Computed values

* Nb5Cr (space group Cmmm): hybrid DFT (HSE06) density of states within about 0.2 eV of the Fermi level 0.942 states/eV per atom
* Sn₄Au₂Pd (space group R-3m), +3% uniaxial strain along [0001]: r2SCAN+SOC computed band gap 0.00 eV